transition-state theory on r2SCAN+rVV10 predicts that the reaction [C6H7N]* + Ru(tmm)(CO)3 → [C6H7N]Ru(tmm)(CO)2* + CO (Ru(tmm)(CO)3 = tricarbonyl(trimethylenemethane)ruthenium) at a full inhibitor layer of aniline (bound by aniline → aniline*; 1.8 per nm²) on clean Pt(111) surface (in-plane cell area 1.67 nm², pressure of the gas 10 Pa) (remark: not checked against measurements; the separated products may be too high; with estimated vibrations) has a −k_B d ln k_des/d(1/T) of the gaseous product at 250 °C of 2.15 eV, a log10 of the prefactor of desorption of the gaseous product in s⁻¹ at 250 °C of 13.8 and a log10 of the desorption rate constant of the gaseous product in s⁻¹ at 250 °C of -6.9.
optB88-vdW//rev-vdW-DF2 predicts that dissociation of adsorbed AlH3I into AlH2I* and H* on Al-terminated Al3Ta(110) (remark: this method puts whole depositions too far uphill) has a reaction energy for separately adsorbed reactants and products of 0.14 eV.
ωB97M-V//ωB97X-D3(BJ) predicts that the gas-phase dissociative ionization e⁻ + Si(OH)2(OEt) → Si(OH)2⁺ + OEt + 2 e⁻ (remark: not checked against measurements; a structure keeps a stray imaginary mode) has an E_th (thermochemical, 0 K) of 11.72 eV.
DFT (PBEsol) gives C-substituted Pca2₁ ZrO2, 3.12% of cation sites (zero external stress, one Zr31CO64 SQS supercell, one domain, index 1 for the long axis and 3 for the polar axis, pointing along P relative to fluorite) (remark: not checked against measurements) a piezoelectric stress constant e33 of -1.18 C m⁻², a piezoelectric stress constant e31 of -1.35 C m⁻², a piezoelectric stress constant e32 of -1.53 C m⁻², a piezoelectric stress constant e15 of -0.23 C m⁻² and a piezoelectric stress constant e24 of 0.64 C m⁻².